Computed values

tetragonal copper silicide (Cu8Si) (No. 139)
functional: WC
theoretical E_g: 0.00 eV

Ag2FeCuP2O8 (P-4)
functional: HSE06
remark: doubtful: it relaxed to a cell whose proportions differ from the given one's by over 8%
theoretical E_g: 1.51 eV